First-principles data

Compound  Symmetry  System  Method  Isotropic hyperfine parameter a for ¹⁷O [MHz]  ¹⁷O anisotropic hfi parameter (A∥ − a)/2 [MHz]  e²qQ/h for ¹⁷O [MHz]  Spin density integrated over the atom's Voronoi cell [electrons]
monoclinic HfO2  P2_1/c  complex formed by a barium substitutional on hafnium and copper at an interstitial site, charge 0, spin 1/2, about C1 symmetry, nucleus: O with 1 Cu at 1.93 Å and 3 Hf at 2.13 to 2.21 Å, 1.93 Å from the atom with the most spin  PBEsol on HSE06 geometries  -28.5  -20.0  -3.51  0.119